Simulation summary

ordered Sr0.5Ca0.5Ag2 [Imm2]; r2SCAN; n(Ag 4d) per atom summed over filled states: 9.9; silver 4d band centre (filled states only, Fermi level at zero): -4.96 eV
Co1 Ru1 Si2 Y2 [P-4m2]; r2SCAN; spectral reflectance R(λ) at 450 nm: 45 %; spectral reflectance R(λ) at 550 nm: 46 %; spectral reflectance R(λ) at 633 nm: 46 %; spectral reflectance R(λ) at 650 nm: 47 %
Al1 C1 N1 Si1 [P3m1]; GW (G0W0@r2SCAN); theoretical smallest direct band-gap energy E_g,dir: 5.83 eV; quasiparticle weight at the valence band maximum: 0.80; Z factor at the conduction band edge: 0.84
F5 Ta1 [Pnma]; r2SCAN+rVV10; shear modulus: 6.5 GPa; elastic modulus: 17.3 GPa; Poisson's ratio ν: 0.32; crystallographic density D_x: 5.07 g/cc; bulk modulus B: 15.0 GPa; universal elastic anisotropy (A_U): 12; vs lab value: F5 Ta1 (C2/m): density = 5 g/cm³
ordered LaMg0.75Zn0.25 [P4/mmm]; r2SCAN; main component V_zz of the EFG tensor at Zn: -0.22 ×10²¹ V/m²; η_Q(Zn): 0.00; absolute value of eQV_zz/h at the zinc nucleus: 0.657 MHz; highest Zn NQR frequency: 0.197 MHz
Fe1 Sc2 Sn6 [Cmmm]; r2SCAN; intraband plasma frequency: 3.41 eV; root-mean-square Fermi velocity: 5.42 ×10⁵ m/s; λ × ρ_0: 24.5 ×10⁻¹⁶ Ω m²; ω_p,min: 2.63 eV; plasma frequency along the direction where it is highest: 3.96 eV; ρ × λ (best axis): 18.9 ×10⁻¹⁶ Ω m²
Cs1 I6 Rb2 Sc1 [R3]; r2SCAN+rVV10; enthalpy of formation: -1.57 eV atom⁻¹
Ho2 S6 Sm1 Tl3 [C2/m]; r2SCAN+rVV10; occupied S 3p band center relative to the valence band maximum: -2.60 eV
B1 Ca1 Ni1 Rh2 [P4/mmm]; r2SCAN; d_NN(Ni–B): 1.99 Å; d_NN(Rh–B): 2.09 Å; d_NN(Ca–Rh): 2.88 Å
Al12 Ba1 Ni6 [R-3m]; r2SCAN; small-sphere absorption in water over the 400–700 nm range: 13 μm²/μm³; small-sphere absorption in water over the 700–1350 nm range: 4.5 μm²/μm³
La1 Pa1 Se4 [P4/mmm]; r2SCAN with spin–orbit coupling; band gap E_g including spin-orbit coupling (r2SCAN): 0.13 eV
Rh7Al [Fm-3m]; r2SCAN; theoretical bandgap: 0.00 eV
Cd3 O8 V2 [Cmce]; r2SCAN; valence-band separation E_v1 − E_v2: 0.04 eV
Ag3In [Pmm2]; r2SCAN; n(Ag 4d) per atom summed over filled states: 9.8; silver 4d band centre (filled states only, Fermi level at zero): -5.06 eV; n(In 5s) per atom summed over filled states: 1.3; indium 5s band centre (filled states only, Fermi level at zero): -6.06 eV; n(In 5p) per atom summed over filled states: 2.6; indium 5p band centre (filled states only, Fermi level at zero): -3.47 eV
Mn1 Pa1 S4 Tl2 [P2/m]; HSE06; theoretical bandgap: 0.00 eV
LiCdRuF6 [P-31c]; r2SCAN; hull distance: 30 meV per atom; cohesion energy: 3.94 eV atom⁻¹; crystallographic density D_x: 4.97 g/cc